1. Sn3Ge2Si2 in P1, As substituting for Si (next to 3 Ge and 1 Si), 1 in 8: DFT (r2SCAN) (remark: doubtful) substitution energy E$_{sub}$ 0.24 eV
2. monoclinic Pb$_{2}$STe in No. 12, (0 0 1) slab, 21.5 Å film: r2SCAN+rVV10 (remark: doubtful: it includes the strain energy of another functional's geometry) surface energy 0.47 J/m^2
3. cubic CaSnF$_{6}$ in No. 225, (0 0 1) slab, 4.2 Å film: DFT-PBEsol electron affinity (EA) 3.42 eV
4. hexagonal IrCo$_{6}$Pt in No. 187, neutral $\mathrm{N_{i}}$ center, 24-atom cell: DFT-PBEsol (remark: doubtful) M$_{tot}$ per cell 30.26 μ_B
5. orthorhombic HgZn$_{2}$SSe$_{2}$ in No. 44: Stillinger-Weber (force field) cell volume per atom 23.5 A^3/atom
6. tetragonal MgAu$_{5}$Cu$_{4}$ in No. 123, (1 0 1) slab, 12.4 Å film: DFT (r2SCAN) surface energy 1.35 J/m^2
7. trigonal Sc$_{2}$In$_{3}$GaN$_{6}$ in No. 156, $\mathrm{Ge_{In}}$ center (site 1 of 3), 1 in 9: DFT (LDA) (remark: doubtful: it includes the strain energy of another functional's geometry) substitution energy E$_{sub}$ 0.81 eV
8. tetragonal LuAlH$_{5}$F in No. 107: hybrid DFT (HSE06) (remark: doubtful: the cell and its end members may not have kept one structure) ΔE$_{mix}$ vs. Fm$\bar{3}$m LuAlF$_{6}$ and Fm$\bar{3}$m LuAlH$_{6}$ 4.771 meV atom⁻¹
9. cubic Nb$_{6}$RhAu in No. 200, neutral $\mathrm{Nb_{Rh}}$ center, 32-atom cell, from the pure elements: DFT-PBEsol formation energy E$_{f}$ 0.95 eV
10. tetragonal Y$_{2}$CoZn in No. 123, (1 1 0) slab, 4.8 Å film: HSEsol calculated band gap 0.00 eV
11. HfTa4Nb5 in P4/mmm, (110) surface, 9.3 Å film: PET-OMat-S (machine-learned potential) surface energy 1.94 J/m^2
12. cubic TiNbMo$_{2}$ in No. 225, neutral $\mathrm{Mo_{Nb}}$ center, 32-atom cell: DFT (r2SCAN) density of states within about 0.4 eV of the Fermi energy 1.101 states/eV per atom
13. tetragonal Y$_{2}$Sc$_{2}$CSb$_{2}$ in No. 139: DFT (r2SCAN) cell length a 4.491 Å, c-axis length 15.69 Å, calculated density 5.494 g/cm3, average nearest-neighbor distance 2.573 Å, shortest interatomic distance 2.245 Å
14. BeCu2SiSe4 in I-42m, S substituting for Se, 1 in 16: DD-RSH-CAM calculated largest energy gap near the Fermi level 2.086 eV, calculated electronic gap between occupied and empty levels 2.086 eV
15. tetragonal Hf$_{5}$TiSi$_{4}$ in No. 83: SOGGA calculated band gap 0.00 eV
16. orthorhombic MgHfNi$_{2}$Bi$_{2}$ in No. 43, neutral $\mathrm{Hf_{i}}$ center, 24-atom cell, from the pure elements: DFT-PBEsol (remark: doubtful) formation energy E$_{f}$ 2.74 eV